{"compound": "CrGaS₂Br₂", "space_group": "No. 25", "method": "LDA", "largest atomic spin magnetic moment [Bohr magnetons]": 3.099}
{"compound": "NaBeSb", "space_group": "P63/mmc", "system": "neutral Sb vacancy, under -1.6% of biaxial strain in the (0001) plane, 24-atom cell", "method": "PBE0", "largest atomic spin magnetic moment [Bohr magnetons]": 0.084}
{"compound": "thiospinel MgCr₂S₄", "method": "vdW-DF-C09", "largest atomic spin magnetic moment [Bohr magnetons]": 2.892}
{"compound": "beta-TiCl₃", "system": "Clᵢ⁰, 24-atom supercell", "method": "r2SCAN+rVV10", "largest atomic spin magnetic moment [Bohr magnetons]": 0.522}
{"compound": "Mg4MnO5", "space_group": "R-3m", "method": "PBE", "largest atomic spin magnetic moment [Bohr magnetons]": 4.434}
{"compound": "calcium copper fluoride CaCuF₄", "space_group": "No. 140", "method": "r2SCAN", "largest atomic spin magnetic moment [Bohr magnetons]": 0.760}
{"compound": "sodium cobalt fluoride NaCoF₄", "space_group": "No. 65", "method": "r2SCAN", "largest atomic spin magnetic moment [Bohr magnetons]": 3.224}
{"compound": "chromium manganese oxide Cr₂MnO₄", "space_group": "No. 141", "method": "PBEsol", "largest atomic spin magnetic moment [Bohr magnetons]": 4.179}